formula & case & functional & closest Si···H contact, Si of the molecule to H of the surface [Å] \\
\hline
H-capped germanium (100)-(2×1) surface, one H on each atom of the dimers & SiHCl3 adsorbed, 1.28 nm² of surface per supercell & r2SCAN+rVV10 & 2.93 \\